Ca3Zn9In2Ga (#42)
functional: DFT (r2SCAN)
mean interatomic distance between indium and its 5 nearest neighbouring atoms: 2.682 Å

RuCoGa2 (#225)
functional: r2SCAN+rVV10
calculated bandgap energy: 0.00 eV

NaRhS2 (#164)
functional: hybrid DFT (HSE06)
calculated bandgap energy: 2.11 eV

Ba3CaMg (#63), (001) surface plane, 12.5 Å film
functional: DFT (r2SCAN)
vacuum work function: 2.45 eV

MgAg2In (Fm-3m), (110) surface, 4.7 Å film
functional: MS-B86bl
remark: doubtful
DOS within ~0.2 eV of EF: 0.354 states/eV per atom

Ta16Ru2C9 (#160), far pair
functional: HSEsol
DOS within ~0.4 eV of EF: 0.330 states/eV per atom

tungsten diarsenide (WAs2) (#12), Nb_W, 1 in 12
functional: DFT (r2SCAN)
unit-cell edge length a: 9.099 Å
unit-cell edge length b: 3.358 Å
cell parameter along the c axis: 7.710 Å
average nearest-neighbor distance at the 11-coordinate dopant site: 2.828 Å
per-atom volume change ΔV/V0: 0.537 %

ScHfTe4 (P2/m), sheet, 3 layers
functional: LDA (VWN)
DOS within ~0.2 eV of EF: 0.366 states/eV per atom

Pd2Cu (#139), (001) surface plane, 11.0 Å film
functional: DFT-PBEsol
surface energy: 1.88 J/m^2

Nb8Fe (Fmmm), (010) surface, 14.5 Å film
functional: hybrid DFT (HSE06)
remark: doubtful: it includes the strain energy of another functional's geometry
surface energy: 2.42 J/m^2

Hf2AgCu (P4mm), neutral Hf vacancy (next to 4 Ag, 2 Cu and 8 Hf), 32-atom cell
functional: hybrid DFT (HSE06)
DOS within ~0.4 eV of EF: 0.465 states/eV per atom

B2PAs (Cm), neutral As-on-P antisite, under +1.2% of biaxial strain in the (10-10) plane ({211} on the underlying cubic axes), 36-atom cell
functional: DSH
calculated largest energy gap near the Fermi level: 1.589 eV
calculated energy of the lowest unoccupied state relative to the highest occupied state: 1.589 eV